Computed values

Compound & Space group & Case & Method & Ionization energy [eV] \\
\hline
LuBiO3 & R3c & (11-20) facet, t_film = 8.8 Å & r2SCAN & 5.91 \\